formula	symmetry	method	remark	magnetic moment [μB per atom]
BNi₇	C2/m	r²SCAN	the magnetic order is undecided	0.38
As₂BePoSnZn	P3m1	r2SCAN+rVV10	-	0.00